Computed values

crystal	space group	case	functional	remark	E_f(q = 0, EF = E_VBM) [eV]	E_f(q = -1, EF = E_VBM) [eV]	E_f(q = -2, EF = E_VBM) [eV]
CuCdGaS3	Cm, no. 8	vacancy on the Cd sublattice (V_Cd), in the growth that favours it most	r2SCAN with HSE06 band edges	further charges may be stable	0.84	1.17	2.02